Au6AgPd in Cmmm / PBEsol / bulk modulus 173 GPa
Sn2GeS2Se4 in P3m1 / rVV10 / bulk modulus 35 GPa
hexagonal Ti6BP2 in No. 189 / HSE06 / bulk modulus 180 GPa
orthorhombic Mg2CdAu3Zn2 in No. 71 / SevenNet-0 (machine-learned potential) / bulk modulus 71 GPa
tetragonal CoPt7 in No. 139 / MACE-MPA-0 (machine-learned potential) / bulk modulus 258 GPa
V2RhGa in P4/mmm / MACE-MPA-0 (machine-learned potential) (remark: doubtful: the cell is unstable against strain in DFT) / bulk modulus 165 GPa
tetragonal CaPdSn in No. 129 / SevenNet-l3i5 (machine-learned potential) / bulk modulus 40 GPa
cubic MnIr7 in No. 225 / HSE06 (remark: not the ground state; doubtful) / bulk modulus 339 GPa
tetragonal Al4NPAs2 in No. 115 / GFN1-xTB (tight binding) / bulk modulus 67 GPa
orthorhombic Ti3Mn in No. 71 / PET-OMat-S (machine-learned potential) / bulk modulus 128 GPa
rhombohedral RbLuSe2 in No. 166 / PET-OMAD-S (machine-learned potential) / bulk modulus 37 GPa
ScNbO4 in C2/m / PBEsol / bulk modulus 165 GPa
Zr6CuIn in Pm-3 / HSE12 / bulk modulus 94 GPa
cubic Al4SbAs3 in No. 221 / PET-OMat-S (machine-learned potential) / bulk modulus 73 GPa
tetragonal MgLiAgTiSe4 in No. 82 / PBEsol / bulk modulus 42 GPa
monoclinic Zr2TiSe3H3I3 in No. 8 / PET-OMAD-S+D3(BJ) (machine-learned potential) / bulk modulus 54 GPa